Calculated properties

SrCrSeO6 (C2) was studied in r²SCAN, where its net moment equals 0.00 μB per atom.

Within r²SCAN, CrFe6Al5 (Cmmm) is found to have a net moment of 0.00 μB per atom.